We ran r²SCAN with HSE06 band edges on Zn on Te's site in Zn2MoO4(TeO3) (P21) and found that its transition level ε(3+/2+) measured from the VBM is 0.87 eV, its transition level ε(3+/2+) measured down from the CBM is 3.93 eV, its transition level ε(2+/+) measured from the VBM is 1.31 eV, its transition level ε(2+/+) measured down from the CBM is 3.49 eV, its transition level ε(−/2−) measured from the VBM is 2.65 eV and its transition level ε(−/2−) measured down from the CBM is 2.15 eV.
We ran r²SCAN with HSE06 band edges on the point defect Va_Na in K1 Na1 O5 Sm1 Ta1 (P4/nmm, tetragonal) (in the growth that favours it most) and found that its formation energy at the VBM for charge state +3 is 0.21 eV, its formation energy at the VBM for charge state +2 is 0.57 eV, its formation energy at the VBM for charge state 0 is 1.98 eV and its formation energy at the VBM for charge state -1 is 3.12 eV.
We ran r²SCAN with HSE06 band edges on the point defect Va_Si in Ag1 Cu1 Hg1 Se4 Si1 (I-4, tetragonal) (remark: further charges may be stable) and found that its zero-phonon line for hole capture in charge state +1 is 0.55 eV, its Franck–Condon shift for hole capture at charge +1 is 0.20 eV, its ⟨ħω⟩ (h⁺ capture, initial q = +1) is 16 meV, its lower-bound Huang-Rhys factor for capture of a hole by the defect with charge +1 is 12.2, its classical barrier for nonradiative hole capture in charge state +1 is 0.16 eV and its luminescence band maximum for radiative capture of a hole by the defect with charge +1 is 0.35 eV.
We ran DFT (r2SCAN) on the (10-11) face of La2 Zn17 (R-3m, rhombohedral) (a half layer of Zn termination above LaZn2) and found that its mean tensile surface stress (τ_11 + τ_22)/2 is 0.6 N/m.
We ran DFT (r2SCAN) on the (2 0 -1) face of monoclinic GaAlO3 (C2/m, monoclinic) (Ga termination above O, from the bulk band edges) and found that its electron affinity is 4.18 eV.
When the point defect H_i in S1 Sr3 Te2 (I4/mmm, tetragonal) is calculated with hybrid DFT (HSE06), the transition level ε(+/−) measured from the VBM is 1.47 eV and the transition level ε(+/−) measured down from the CBM is 1.03 eV.
We ran DFT (r2SCAN) on the (0 0 1) face of H2 O8 Se2 Zn1 (P2_1/c, monoclinic) (O termination above H, O (out of SeO), Se (out of SeO), O and O) and found that its outward shift δz of outer O atoms with respect to mid-slab is -0.24 Å.
When the (1 0 1) face of Mg1 Pd5 Te1 (P4/mmm, tetragonal) (Pd termination above Pd and MgTe) is calculated with DFT (r2SCAN), the work function Φ is 4.51 eV.
We ran DFT (r2SCAN) on the (01-12) surface of MgTiF6 (R-3) (ending in F over 2 F) and found that its filled surface-state level above E_v is 0.20 eV and its mean tensile surface stress (τ_11 + τ_22)/2 is 0.2 N/m.
We ran DD-RSH-CAM on the point defect H_i in K2Pb(OH)6 (potassium hexahydroxoplumbate(IV)) (R-3, rhombohedral) and found that its transition level ε(+/−) measured from the VBM is 4.64 eV and its transition level ε(+/−) measured down from the CBM is 1.33 eV.
When the (1 0 0) face of SrTeO3 (strontium tellurite) (P2_1/c, monoclinic) (O termination above Te, from the bulk band edges) is calculated with hybrid DFT (HSE06), the IP is 6.19 eV.
We ran r²SCAN with HSE06 band edges on interstitial vanadium in Cu3VSe4 (copper vanadium selenide) (P-43m, cubic) (remark: further charges may be stable) and found that its 300 K emission peak width (FWHM) for capture of a CBM electron by the +2 charge state is 0.21 eV.